First-principles data

According to DFT (LDA), Ta6B4AlSi (space group #12) has a density ρ of 12.12 g cm⁻³, an average nearest-neighbour interatomic distance of 2.301 Å, a lattice constant a of 19.14 Å, a lattice constant b of 3.199 Å, a lattice constant c of 5.528 Å and an angle β between the conventional lattice vectors a and c of 106.6 °.

According to DFT-PBE, ordered Hf0.5Zr1.5VRe3 (space group #156) has a density ρ of 13.42 g cm⁻³, an average nearest-neighbour interatomic distance of 2.762 Å, a lattice constant a of 5.306 Å, a lattice constant c of 8.486 Å, an average bond length from Hf to its 16 closest atoms of 3.119 Å and an average bond length from Zr to its 16 closest atoms of 3.123 Å.

According to DFT-PBEsol, B2Nb2SO7 (space group Cm) has a density ρ of 4.865 g cm⁻³, an average nearest-neighbour interatomic distance of 1.599 Å, a lattice constant a of 8.623 Å, a lattice constant b of 6.259 Å, a lattice constant c of 5.602 Å and an angle β between the conventional lattice vectors a and c of 127.5 °.

According to DFT (r2SCAN), CaZnF4 (space group #123) has a density ρ of 4.250 g cm⁻³, an average nearest-neighbour interatomic distance of 2.227 Å, an average bond length from Ca to its 8 closest atoms of 2.307 Å and an average bond length from Zn to its 8 closest atoms of 2.211 Å.